DFT results

crystal, theory, remark, upper bound on log10(k∞/cm³ molecule⁻¹ s⁻¹) at 100 °C, upper bound on log10(k∞/cm³ molecule⁻¹ s⁻¹) at 200 °C, upper bound on log10(k∞/cm³ molecule⁻¹ s⁻¹) at 300 °C, upper bound on log10(k∞/cm³ molecule⁻¹ s⁻¹) at 400 °C
the gas-phase ligand exchange ScBr3 + BH3 → ScHBr2 + BH2Br, collision-limit rate theory on PW6B95-D3(BJ)//ωB97X-D3(BJ), "not checked against measurements; no saddle was found, and the real rate may be far lower; the pair may be trapped as a complex", -26.5, -22.5, -19.8, -17.9
gas-phase ligand exchange between Hf(CH3O)4 and BH3 to form HfH(CH3O)3 and BH2OCH3, collision-limit rate theory on PW6B95-D3(BJ)//ωB97X-D3(BJ), "not checked against measurements; no saddle was found, and the real rate may be far lower; the pair may be trapped as a complex", -9.3, -9.2, -9.2, -9.1